compound	symmetry	system	functional	surface energy per unit area [J/m^2]
PtB₂S₄O₁₆	P1̄, No. 2	(1̄11)-oriented surface, terminated by O over BO	r²SCAN+rVV10	0.4